Calculated properties

Crystal & System & Functional & Remark & Optical dielectric constant along the a axis & ε$_{∞}$ along b & High-frequency dielectric constant along c \\
\hline
RP Ca$_{2}$TiO$_{4}$ & (001) film under 0% biaxial strain, Pbca, axes of the ideal Ruddlesden-Popper cell with a ≤ b & PBEsol on r²SCAN+rVV10 geometries & this method missed its lab check & 5.15 & 5.15 & 4.84 \\
perovskite SrTiO3 & (111) film clamped to the lattice of SrMoO3, space group P1, pseudocubic axes a ≤ b ≤ c & DFT-LDA & the same calculation in PBEsol on the r2SCAN+rVV10 structure missed its lab check; functionals give different space groups & 6.18 & 6.28 & 6.23 \\
rutile TiO2 & (111) film clamped to the lattice of IrO2, space group Cm, the ideal rutile cell's axes a ≤ b & DFT-LDA & the same calculation in PBEsol on the r2SCAN+rVV10 structure missed its lab check; its symmetry isn't settled & 7.30 & 7.30 & 8.62 \\
SrHfO$_{3}$ (perovskite, 8 f.u.) with Y-for-Sr substitution (×2) and Sr vacancy (×1) & Pm-symmetry configuration, lowest in energy of those found, stress σ = 0, pseudocubic directions with c ≥ b ≥ a & PBEsol on r²SCAN+rVV10 geometries & this method missed its lab check & 4.39 & 4.42 & 4.50 \\
TiO$_{2}$ in its rutile form & (100) film at -2% biaxial strain, space group Pnnm, the ideal rutile cell's axes & DFT-LDA & the same calculation in PBEsol on the r2SCAN+rVV10 structure missed its lab check & 7.47 & 7.17 & 8.82 \\
LaAlO$_{3}$ (perovskite) & stress-free, space group Imma, pseudocubic axes a ≤ b ≤ c & DFT-LDA & the same calculation in PBEsol on the r2SCAN+rVV10 structure missed its lab check & 4.72 & 4.77 & 4.78 \\
RP Sr$_{3}$Ti$_{2}$O$_{7}$ & (001) film clamped to the lattice of SrMoO3, space group Cmc21, the ideal Ruddlesden-Popper cell's axes a ≤ b & GGA-PBEsol & the same calculation in PBEsol on the r2SCAN+rVV10 structure missed its lab check; functionals give different space groups & 5.34 & 5.34 & 5.24 \\
rock-salt MgO supercell with 2 of its 16 Mg atoms replaced by Be & +2% biaxially strained (001) film modeled by one SQS, P1 space group, pseudocubic axes chosen so that a ≤ b & DFT-LDA & the same calculation in PBEsol on the r2SCAN+rVV10 structure missed its lab check & 3.17 & 3.18 & 3.12 \\
rutile-structured TiO$_{2}$ with Ti-site co-substitution of 2 Ga and 2 Ta per 8-f.u. supercell & most stable arrangement identified, unstressed, Imm2 (No. 44), ideal rutile frame with a ≤ b & DFT-LDA & the same calculation in PBEsol on the r2SCAN+rVV10 structure missed its lab check & 6.00 & 6.00 & 6.79 \\
Sn-substituted anatase TiO$_{2}$ (1 Sn on Ti sites per 8 formula units) & (101) film at -2% biaxial strain, space group Cm, the ideal anatase cell's axes & DFT-LDA & the same calculation in PBEsol on the r2SCAN+rVV10 structure missed its lab check & 6.22 & 6.50 & 5.86 \\
Ba-doped SrTiO$_{3}$ perovskite (4 Ba replacing Sr per 8 f.u.) & one quasi-random cell, (001) film clamped to the lattice of SrRuO3, space group P42mc, pseudocubic axes a ≤ b & PBEsol on r²SCAN+rVV10 geometries & this method missed its lab check; for one orientation of the dopants & 6.34 & 6.34 & 5.71 \\
perovskite SrZrO3 with 6 Ba for Sr in 8 formula units & one quasi-random cell, stress-free, space group P21/m, pseudocubic axes a ≤ b ≤ c & PBEsol on r²SCAN+rVV10 geometries & this method missed its lab check; its symmetry isn't settled & 4.86 & 4.86 & 4.93 \\
Ba-doped SrTiO$_{3}$ perovskite (4 Ba replacing Sr per 8 f.u.) & disorder modeled by one SQS, zero external stress, Cc space group, a ≤ b ≤ c in pseudocubic notation & GGA-PBEsol & the same calculation in PBEsol on the r2SCAN+rVV10 structure missed its lab check & 6.15 & 6.15 & 6.08 \\
perovskite SrTiO3 & (001) film clamped to the lattice of SrNbO3, space group Ima2, pseudocubic axes a ≤ b & DFT-LDA & the same calculation in PBEsol on the r2SCAN+rVV10 structure missed its lab check & 5.54 & 5.54 & 5.99 \\
Hf-substituted anatase TiO$_{2}$ (6 Hf on Ti sites per 8 formula units) & SQS, no configurational averaging, zero stress, space group: C2/m, axes: ideal anatase cell, a ≤ b & PBEsol on r²SCAN+rVV10 geometries & this method missed its lab check & 4.79 & 4.75 & 4.51 \\
periodically repeated stack of (001)-oriented TiO$_{2}$ and SiO$_{2}$ layers on a common anatase lattice & 3 and 1 cation planes in turn, stress-free, space group C2, the ideal anatase cell's axes a ≤ b & PBEsol on r²SCAN+rVV10 geometries & this method missed its lab check & 5.80 & 5.80 & 5.61 \\
SnO$_{2}$ in its rutile form & stress-free, space group P42/mnm, the ideal rutile cell's axes a ≤ b & PBEsol on r²SCAN+rVV10 geometries & this method missed its lab check & 4.49 & 4.49 & 4.83 \\
perovskite-type SrTiO$_{3}$/CaTiO$_{3}$ superlattice with (111) interfaces & repeated bilayers of 1 and 3 cation planes, free of stress, P21 symmetry, pseudocubic axes a, b, c from shortest to longest & GGA-PBEsol & the same calculation in PBEsol on the r2SCAN+rVV10 structure missed its lab check & 6.28 & 6.22 & 6.22 \\
Ba-doped SrTiO$_{3}$ perovskite (1 Ba replacing Sr per 4 f.u.) & (001) epitaxial film at a biaxial misfit strain of -1%, P4mm phase, pseudocubic axes chosen so that a ≤ b & PBEsol on r²SCAN+rVV10 geometries & this method missed its lab check; for one orientation of the dopants & 6.31 & 6.31 & 5.83 \\
(La, F) co-doped anatase TiO$_{2}$ (1 La_Ti + 1 F_O in 8 f.u.) & lowest in energy of the configurations sampled, Cm structure relaxed to zero stress, undistorted anatase axes a ≤ b & DFT-LDA & the same calculation in PBEsol on the r2SCAN+rVV10 structure missed its lab check; functionals give different space groups & 5.75 & 6.30 & 5.80 \\
rutile TiO2 with 1 Mg for Ti and 2 interstitial H in 8 formula units & lowest arrangement found, stress-free, space group Cm, the ideal rutile cell's axes a ≤ b & GGA-PBEsol & the same calculation in PBEsol on the r2SCAN+rVV10 structure missed its lab check & 5.97 & 6.04 & 7.07 \\
TiO$_{2}$ (rutile, 8 f.u.) with Mg-for-Ti substitution (×1) and interstitial Mg (×1) & most stable of the configurations tested, unstressed P1 structure, axes as in ideal rutile with a ≤ b & PBEsol on r²SCAN+rVV10 geometries & this method missed its lab check & 5.32 & 5.21 & 6.27 \\
perovskite-phase BaTiO$_{3}$ with 1 yttrium and 1 tantalum co-substituted for titanium in every 8 formula units & lowest-energy configuration found, zero stress, space group Cm, pseudocubic axes with a ≤ b ≤ c & DFT-LDA & the same calculation in PBEsol on the r2SCAN+rVV10 structure missed its lab check & 5.62 & 5.62 & 5.31 \\
rutile TiO2 with 2 Er for Ti and 1 O vacancy in 16 formula units & lowest arrangement found, stress-free, space group P1, the ideal rutile cell's axes a ≤ b & DFT-LDA & the same calculation in PBEsol on the r2SCAN+rVV10 structure missed its lab check; the rutile cell can't hold a distortion that may lower it & 6.40 & 6.32 & 7.29 \\